Calculated properties

According to DFT (PBEsol), YLaK₂O₄ [P2/m, No. 10] (+1.12% shear, axes [010] and [001]) has a minimum optical phonon frequency ω_min at the Γ point (imaginary modes negative) of 86.65 cm-1, a mean electronic dielectric constant ε∞ of 3.704 and a long-wavelength index of refraction (isotropic average) of 1.925.
According to DFT (PBEsol), PtCr₃Hf₂ [R3̄m, No. 166] has a minimum optical phonon frequency ω_min at the Γ point (imaginary modes negative) of 95.49 cm-1.
At the HSE06 hybrid DFT level, Ga₄Au₄ZrHfBa₂ [Imm2, No. 44] shows an atomic volume of 23.1 Å³ per atom.
At the PET-MAD-S 1.6 (machine-learned potential) level, AlSc₂F₉ [P3̄m1, No. 164] (-0.8% (0001) biaxial strain) shows a strain energy Es of 0.642 meV/atom and a mean in-plane stress σ∥ (positive = tensile) of -0.891 GPa.
At the CHGNet 0.3.0 (machine-learned potential) level, SrLiP [P6̄m2, No. 187] (-1.2% (112̄0) biaxial strain) shows a strain energy Es of 1.260 meV/atom and a mean in-plane stress σ∥ (positive = tensile) of -0.823 GPa.
According to DFT (PBEsol), calcite lutetium borate [R3̄c, No. 167] has an E_form of -3.14 eV per atom.
According to r²SCAN+D3(BJ), sodium alanate (NaAlH₄) [Cmcm, No. 63] has a static εr of 6.1.
According to DFT (PBEsol), Cu₂AuNi [R3m, No. 160] has a C12 of 148.3 GPa, a C13 of 120.9 GPa, a C33 of 279.0 GPa, a C44 of 53.23 GPa, a maximum spin magnetic moment on a single atom of 0.310 μ_B and a Poisson's ratio (Voigt–Reuss–Hill average) of 0.354.